First-principles data

## orthorhombic perovskite YInO3
WC results
remark: doubtful: it includes the strain energy of another functional's geometry
formation enthalpy: -2.61 eV per atom

## Ce2O2Se [P-3m1, #164]
SOGGA results
formation enthalpy: -2.93 eV per atom